Calculated properties

free-standing (010) slab of monoclinic (P21/c) Hf0.5Zr0.5O2 with 6 cation layers, Hf and Zr in alternate planes, with 4 H2O taken up on each face per 27 Å² cell / r²SCAN+rVV10 (remark: not checked against measurements; some molecules are loosely bound and turn easily; sensitive to the arrangement of H; the k-mesh can miss a band edge) / IE (higher-E_vac face): 6.89 eV / IP (surface with the lower vacuum level): 5.71 eV / higher-vacuum-level-side electron affinity: 2.47 eV / electron affinity of the surface with the lower vacuum level: 1.29 eV / calculated VBM–CBM gap (counting any surface states): 4.4 eV
the gas-phase dissociative electron attachment e⁻ + SiHMeCl → SiMeCl + H⁻ / CCSD(T)//ωB97X-D3(BJ) (remark: not checked against measurements) / thermochemical threshold at 0 K: 1.69 eV
an isolated pair of neutral Cu and Y atoms, lowest electronic state found, the interaction energy over the bare nuclei's repulsion / scalar-relativistic r²SCAN (remark: not checked against measurements) / screening function at an interatomic distance of 2 Å: -5.95e-05 / screening function at an interatomic distance of 2.2 Å: -0.000215
the aqueous cleavage of the Si-Si bond of SiH(OSiH3)2-SiH3 (a cluster model of silicon's native oxide) by HF2⁻, 3 further explicit waters, etchant at 1 mol/L, associative path / ωB97M-V/SMD//B3LYP-D4 (remark: this method missed its lab check; rough, as its top isn't a saddle) / contribution of the gas-phase electronic energy to Δ‡G at T = 25 °C: -7.8 kJ/mol / ΔΔG‡_solv (continuum model, 25 °C): 2.8 kJ/mol / vibrational zero-point term in the activation Gibbs energy at T = 25 °C: 3.4 kJ/mol / thermal contribution to the activation enthalpy (excluding zero-point energy) at 25 °C: -0.8 kJ/mol / entropy term (-TΔS) of the free energy barrier at 25 °C: 57.2 kJ/mol
added Ru atom in a-Ta50N32O18, relaxed from the largest voids, mean over sites / r2SCAN (remark: a learned potential made the glass) / QTAIM charge of Ru at the saddle point of the hop with the smallest migration barrier: -0.40 e / Bader volume of Ru at the saddle point of the lowest-barrier hop: 18.8 Å³ / Ru magmom at the transition state of the easiest hop: 0.0 Bohr magnetons / nearest-neighbour distance of Ru at the saddle point of the lowest-barrier hop: 2.11 angstrom
NiO(100), starting from the clean surface, with 2.9 O per nm² each exchanged for 2 Cl, reaction O(surface) + 2 HCl(g) → 2 Cl(surface) + H2O(g), 1.38 nm² cell / rev-vdW-DF2//r²SCAN+rVV10 (remark: not checked against measurements; a rebuilt layer, which a real surface needn't reach) / mean ΔE_rxn from zero up to this coverage: -1.66 eV / incremental reaction energy, averaged from 0.7 per nm² up to this coverage: -1.72 eV
asymmetric 90° grain boundary (-2 -2 1)/(1 2 -2) in C49 ZrSi2 / PBEsol + Landauer transport (remark: the same calculation in r2SCAN missed its lab check on pure metals' clean boundaries; nearly the same lattice carries on across it, as at a twin) / area-normalized resistance: 2.88 fΩ m² / mean probability of electron backscattering into the (-2 -2 1) grain for incidence from that grain: 47.5 % / mean probability of electron backscattering into the (1 2 -2) grain for incidence from that grain: 52.7 % / Landauer conductance per unit cross-sectional area: 0.1740 ×10¹⁵ S/m²
nitrided SiO2 on the polar faces of 4H-SiC, Si atom (bonded to 2 O at 1.59 to 1.62 Å and 2 N at 1.77 Å; 1.6 Å into the amorphous SiO2 from the interface at the Si face (0001) of 4H-SiC) in a stack / HSE06 (remark: one small model of the interface) / silicon partial atomic charge (IAO scheme, ground state): 1.66 e
atomic Ru adsorbed on Ru(0001) precovered with 9.8 CO per nm², 1.02 nm² cell / RPBE//rev-vdW-DF2 (remark: the same calculation in rev-vdW-DF2 missed its lab check on clean surfaces) / formation energy referenced to solid Ru: 1.65 eV / ΔE_ads relative to the clean surface (positive = weaker adsorption): 0.42 eV
WSi2 (I4/mmm, tetragonal), random substitution of silicon by germanium, 12.2 per 100 lattice sites, or 18% of the Si sites / LDA on PBEsol geometries / density of states at the Fermi level: 0.10 states/(eV atom)
OH-terminated amorphous Ta2O5 (4.7 OH nm⁻²), reaction Hf(NMe2)4 → HfC8H24N4(H2)* (in which the surface's O-H bond parts, with what it took from the surface in brackets; Hf(NMe2)4 = tetrakis(dimethylamido)hafnium) at a full inhibitor layer of trimethoxy(propyl)silane (bound by Si(nPr)(OMe)3 + H* → SiC5H13O2* + CH4O; 1.6 per nm²), 1.27 nm² cell, gas at 10 Pa / transition-state theory on rev-vdW-DF2//r²SCAN+rVV10 (remark: not checked against measurements; from a constrained structure, not a true saddle; one patch of a glass that a learned potential made; the slab has a lower form; the top may be a constrained point on the way into the layer; with estimated vibrations) / lg(k/s⁻¹) for the reaction starting from the adsorbed state, 250 °C: -2.9
bare (110) face of RuAl, Cl atom (bonded to Al and 2 Ru of the surface; one of 3 alike) of reacted Si2Cl6 (split into Cl3Si2 (on Ru) and 3 × Cl (on Al and Ru)), coverage 1.00 per nm² / PBEsol ΔSCF on r²SCAN+rVV10 geometries (remark: its lab check passed, but had no case like this; other products may be lower) / Cl 2p3/2 binding energy (referenced to the Fermi level, calibrated to one measured line): 199.10 eV